Simulation summary

[DFT-r2SCAN] amorphous Ga-Zn-O with Ga:Zn = 1:1, O atom (bonded to 1 Ga and 2 Zn at 1.84 to 1.99 Å), no defects, quench #3 (remark: such values missed their lab check; a learned potential made the glass): C_Q(¹⁷O) = 4.37 MHz, ηQ = 0.38
[DFT-r2SCAN] amorphous In-Ga-Zn-O (In:Ga:Zn = 1:3:6), O atom (bonded to 1 In, 1 Ga and 2 Zn; 3.33 Å from the defect) at an O vacancy (charge 0; the missing O was bonded to 1 Ga and 3 Zn; nearest metals Ga at 1.4 Å, Zn at 1.7 Å, Zn at 1.8 Å, Zn at 2.5 Å and Zn at 3.5 Å) (remark: such values missed their lab check; a learned potential made the glass): C_Q(¹⁷O) = -2.68 MHz, ηQ = 0.40
[DFT-r2SCAN] amorphous In-Ga-Zn oxide (In:Ga:Zn = 3:2:1), O atom (bonded to 3 In and 1 Ga; 2.90 Å from the defect) at interstitial H (charge +1; as a hydroxyl; nearest metals Ga at 2.5 Å, In at 2.6 Å, Ga at 2.6 Å, In at 2.7 Å and In at 2.8 Å) (remark: such values missed their lab check; a learned potential made the glass): C_Q(¹⁷O) = -1.22 MHz, ηQ = 0.30
[DFT-r2SCAN] amorphous In-Zn-O with In:Zn = 5:1, O atom (bonded to 4 In; 3.37 Å from the defect) at an O vacancy holding two H (charge +2; as one H on metal and a hydroxyl; the missing O was bonded to 2 In and 1 Zn; nearest metals Zn at 1.9 Å, In at 2.3 Å, In at 2.5 Å, Zn at 2.7 Å and In at 3.4 Å) (remark: such values missed their lab check; a learned potential made the glass): C_Q(¹⁷O) = -3.72 MHz, ηQ = 0.39